1. gas-phase dissociative electron attachment e⁻ + ScH(OMe)2 → ScH(OMe)⁻ + OCH3: ωB97M-V//ωB97X-D3(BJ) (remark: not checked against measurements) thermodynamic energy threshold E_thr at 0 K 4.38 eV